Calculated properties

Formula  Space group  System  Functional  Remark  Result  lab value
rhombohedral ScLiC2O6  R-3, No. 148  neutral carbon interstitial (C_i), 30-atom cell, μ_i = μ_i(pure element)  DFT-PBEsol  -  formation energy 4.43 eV  -
triclinic Zn7S5Te2  P1, No. 1  substitutional arsenic on the sulfur site (As_S) (site 3 of 5), sublattice concentration 1/10  PET-OMAD-S+D3(BJ) (machine-learned potential)  -  substitution energy 2.26 eV  -
BaCrO4  I41/amd  -  DFT-HSE06  -  lattice constant a 7.893 Å; lattice constant c 6.826 Å; density 3.956 g/cm³; mean distance to the nearest neighbour 1.817 Å; shortest distance between two atoms 1.633 Å  BaCrO4 (phase not stated): density 4.498 g/cm³ (288 K, orthorhombic)
orthorhombic Ni5Co3  Pmm2, No. 25  neutral cobalt-on-nickel antisite defect (Co_Ni) (site 4 of 5), 32-atom supercell, Co-rich conditions  DFT-PBEsol  -  formation energy -0.05 eV  -
Sb6Se6TeS2  Cm  -  HSE06+D3  -  mean distance from Te to its 3 nearest neighbours 2.967 Å; mean distance from S to its 3 nearest neighbours 2.664 Å  -
Mg4Rh8AlSi3  Pm-3m  -  MS-B86bl  doubtful: it includes the strain energy of another functional's geometry  formation energy -0.82 eV per atom  -
tetragonal NiIrCaP2 (100) surface  I-4m2, No. 119  5.9 Å thick film  DFT (LDA)  -  work function 4.25 eV  -
cubic CuMoWNb  F-43m, No. 216  substitutional iron on the copper site (Fe_Cu), sublattice concentration 1/8  DFT-PBEsol  -  substitution energy -0.79 eV  -
delafossite CuScO2  R-3m, No. 166  substitutional germanium on the copper site (Ge_Cu), sublattice concentration 1/7  r²SCAN+rVV10  doubtful: it includes the strain energy of another functional's geometry  substitution energy 1.31 eV  -
HfCoAl2  P4/mmm  Ta substituting for Hf, 1 in 8  r²SCAN+rVV10  -  density of states within about 0.4 eV of the Fermi level 0.470 states/eV per atom; spin polarisation near the Fermi level -11.87 %; largest spin moment on one atom 0.855 μB  -
monoclinic Ta2AlLaO8  Cm, No. 8  -  DFT-r2SCAN  -  lattice constant a 15.03 Å; lattice constant b 3.863 Å; lattice constant c 5.659 Å  -
orthorhombic CuLa3 (100) surface  Pnma, No. 62  3.5 Å thick film  DFT-r2SCAN  -  surface energy 0.99 J/m²  -
tetragonal ordered SrMg0.5Zn0.5 (110) surface  P4/mmm, No. 123  13.7 Å thick film  DFT-HSE06  -  work function 2.70 eV  -
tetragonal Cu3Ag2  P4/nmm, No. 129  substitutional zinc on the silver site (Zn_Ag) (13-fold site), sublattice concentration 1/16  SevenNet-l3i5 (machine-learned potential)  -  substitution energy -0.31 eV  -
hexagonal Al3PdCa3Ge2 (10-10) surface  P-62m, No. 189  6.0 Å thick film  WC  doubtful: it includes the strain energy of another functional's geometry  surface energy 1.27 J/m²  -
orthorhombic ScTeSe (010) surface  Cmcm, No. 63  21.7 Å thick film  r²SCAN+rVV10  -  work function 6.42 eV  -
RhIr3  -  (111)-cut slab, thickness ~9 Å, Co replacing the outermost Rh atoms  DFT-r2SCAN  doubtful  magnetic moment 0.27 μB per atom  -
orthorhombic Sn2CN2O  Pccn, No. 56  substitutional chlorine on the oxygen site (Cl_O), sublattice concentration 1/8  DFT-PBEsol  -  net spin moment of the cell 1 μB; largest spin moment on one atom 0.067 μB  -
AlB2-type BaGa2  P6/mmm  (11-20) surface, 13.1 Å film  DFT-HSE06  -  work function 3.15 eV  -
Cu2YSi2  -  (100)-cut slab, thickness ~8 Å, Au replacing the outermost Cu atoms  DFT-HSE06  -  work function 4.35 eV  -
ullmannite-type BiIrSe  -  -  DFT-r2SCAN  -  volume 21.3 Å³ per atom  -
rhombohedral ordered Hg0.5Zn0.5O (11-20) surface  R-3m, No. 166  9.6 Å thick film  r²SCAN+D4  -  surface energy 0.67 J/m²  -
delafossite CoPdO2  -  -  PBEsol+DMFT  -  largest lasting moment of a d shell in the paramagnet 0.088 μB; largest instantaneous moment of a d shell 1.029 μB; mass enhancement of the quasiparticles 1.235  -
tetragonal Pd2La2Ca  P4/mbm, No. 127  neutral calcium vacancy (V_Ca), 30 atoms per supercell  DFT-r2SCAN  -  density of states within about 0.4 eV of the Fermi level 0.811 states/eV per atom  -